At the PBEsol level, a (100) slab of Ta2Ti2Zn (space group Fmmm) (5.2 Å film) shows a N(E) within ~0.2 eV of EF of 1.274 states/eV per atom. At the HSE12 level, a neutral In vacancy (next to 3 As and 1 Sb) in In4Al3As4Sb3 (space group Cm) (42-atom cell) (remark: doubtful: the moment doesn't fit the electron count, so bands are partly filled on this k-mesh) shows a theoretical energy separation between the highest filled and lowest empty states of 0.000 eV, a total spin magnetic moment of the cell of 0.500 μB and a largest on-site spin moment of 0.093 μB. According to HSE06, the neutral v_B defect in B2CV5 (space group I4/mcm) (32-atom cell) has a N(E) within ~0.4 eV of EF of 0.316 states/eV per atom. At the r2SCAN+SOC level, C7Ta6V (space group R-3m) shows a N(E) within ~0.4 eV of EF of 0.343 states/eV per atom.